Hf4TiN5 (I4/m), (001) surface, 8.9 Å film / DFT-PBEsol / surface energy γ: 1.68 J/m2
monoclinic BaPd$_8$P$_2$ (001) surface (C2/m, No. 12), 7.5 Å film / DFT (r2SCAN) / surface energy γ: 1.25 J/m2
hexagonal Ru$_5$Rh (11-20) surface (P-6m2, No. 187), 6.7 Å film / DFT (r2SCAN) / surface energy γ: 3.46 J/m2
tetragonal RhAl$_8$ (100) surface (I4/mmm, No. 139), 12.6 Å film / r2SCAN+SOC / surface energy γ: 1.10 J/m2
monoclinic Ca$_2$Pd$_2$Ge (010) surface (C2/c, No. 15), 11.2 Å film / r2SCAN+SOC (remark: doubtful: it includes the strain energy of another functional's geometry) / surface energy γ: 1.05 J/m2
Ta2RuNiSi2 (R3m), (11-20) surface, 8.1 Å film / DFT-PBEsol / surface energy γ: 2.64 J/m2
monoclinic Y$_6$PSe$_3$S$_2$ (010) surface (C2/m, No. 12), 11.8 Å film / DFT-PBEsol / surface energy γ: 1.06 J/m2
triclinic CsSnSe$_3$ (100) surface (P-1, No. 2), 17.7 Å film / DFT-PBEsol / surface energy γ: 0.17 J/m2
KCrSeTe (R3m), (11-20) surface, 5.9 Å film / DFT (r2SCAN) / surface energy γ: 0.49 J/m2
tetragonal SrRuP (100) surface (P4/nmm, No. 129), 10.0 Å film / hybrid DFT (HSE06) (remark: doubtful: it includes the strain energy of another functional's geometry) / surface energy γ: 1.23 J/m2
monoclinic FeBi$_2$SnO$_6$ (010) surface (P2$_1$/c, No. 14), 6.0 Å film / r2SCAN+rVV10 (remark: doubtful: it includes the strain energy of another functional's geometry) / surface energy γ: 0.94 J/m2
orthorhombic MgZnTe$_2$ (010) surface (Pna2$_1$, No. 33), 13.3 Å film / DFT-PBEsol / surface energy γ: 0.30 J/m2
tetragonal Zr$_4$NbPd$_3$ (110) surface (P4/mmm, No. 123), 12.0 Å film / SG4 (remark: doubtful: it includes the strain energy of another functional's geometry) / surface energy γ: 1.80 J/m2
orthorhombic CoPt$_2$ (001) surface (Cmcm, No. 63), 9.5 Å film / MEAM (force field) / surface energy γ: 2.33 J/m2
hexagonal SrAgBi (11-20) surface (P6$_3$mc, No. 186), 7.3 Å film / MACE-MPA-0 (machine-learned potential) / surface energy γ: 0.53 J/m2
tetragonal ScZrRuIn (110) surface (P4mm, No. 99), 6.8 Å film / DFT-PBEsol / surface energy γ: 1.66 J/m2